Computed values

| crystal | space group | case | theory | quadrupole coupling eQVzz/h of ²⁷Al [MHz] | net spin on the atom (in its Voronoi cell) [electrons] |
|---|---|---|---|---|---|
| wurtzite AlN | P63mc, #186 | Zr_Al–V_N center, charge 0, spin 1, about Cs symmetry, nucleus: Al with 3 N at 1.89 to 1.92 Å, 2.84 Å from the atom with the most spin | PBEsol on HSE06 geometries | 6.78 | 0.199 |